CeFeSi [P4/nmm, #129] by DFT-PBE → mean atomic volume 18.2 Å3/atom
wurtzite MgO [P63mc] by DFT (LDA) → calculated lowest direct bandgap 3.352 eV [observed: MgO (rocksalt, Fm-3m): band gap = 7.77 eV (300 K)]